Calculated properties

YPb2TaO6 in Amm2, +4.5% uniaxial deformation along [010], cell otherwise fixed by PBE (remark: without LO-TO splitting) => top zone-centre optical mode 767 cm^-1
Ta2TiSi6 in C222, -2% uniaxial strain along [010] by MACE-MPA-0 (machine-learned potential) => elastic strain energy 6.593 meV/atom, uniaxial normal stress (compression negative) -7.425 GPa
Mn3AlC in Pm-3m by revPBE => net magnetic moment μ 0.9 μB per atom [measured: saturation moment per atom = 0.75 μB (cubic perovskite)]
Hf3SSe5 in R3 by optB88-vdW => V/N 25 Å3/atom
GaAlN2 in Pmc21, -3% uniaxial strain along [010] by HSE06 => calculated band gap Eg 4.4 eV
α-PbO2-type titania, biaxially strained by -1.5% in the (100) plane by PBE => harmonic average of the effective mass of holes over crystal directions 2.028 m_e, elastic strain energy 4.581 meV/atom, mean in-plane stress σ∥ (positive = tensile) -4.426 GPa [measured: unstrained TiO2 (anatase, I41/amd): hole mass = 0.8 m_e (298 K)]
ordered Cd0.5Zn0.5Se0.5Te0.5 in R3m by r²SCAN => V/N 29 Å3/atom
Ru2CoNiSi8 in P2/m by r²SCAN+rVV10 => D(E) averaged from about 0.4 eV below to about 0.4 eV above EF 0.344 states/eV per atom
CsBa2AsBr2 in P-6m2 by r²SCAN => V/N 41 Å3/atom
CsLiO in Cmcm by PBEsol (remark: doubtful) => lattice constant a 5.309 Å
Ti3VSi2Ge2 in Pmmm by r²SCAN => V/N 15 Å3/atom
AgAlPt3O8 in R3m by PBEsol => effective mass of electrons 1.05 m_e
Sc5Al2N7 in R-3m, +1.5% uniaxial strain parallel to [11-20] by PBE => calculated smallest direct gap 1.318 eV
Hf5SiN8 in R-3m by MACE-MPA-0+D3(BJ) (machine-learned potential) => V/N 12 Å3/atom
H2ZrTeO6 in R-3, at p = 16 GPa by GLLB-SC (remark: doubtful) => harmonic average of the effective mass of holes over crystal directions 1.378 m_e
zinc-blende GeC in F-43m by PBEsol => V/N 12 Å3/atom